Simulation summary

crystal & case & method & remark & Arrhenius activation energy of the reaction from the adsorbed state at 250 °C [eV] & common logarithm of the forward reaction rate coefficient (per second, from the adsorbed state) at 250 °C \\
\hline
bare TiN(100) surface & reaction [C4H9S]* + RuCpEt(CO)2 → [C4H9S]Ru(C5H5)Et(CO)* + CO (RuCpEt(CO)2 = dicarbonyl(cyclopentadienyl)(ethyl)ruthenium) at a full inhibitor layer of butanethiol (bound by BuSH → C4H9S* + ½ H2; 5.6 per nm²), 1.78 nm² periodic slab, gas held at 10 Pa & transition-state theory on optB88-vdW//r2SCAN+rVV10 & not checked against measurements; from a constrained structure, not a true saddle; its electronic state is in doubt; the reference layer relaxed to a lower form; with estimated vibrations & 5.36 & -39.6 \\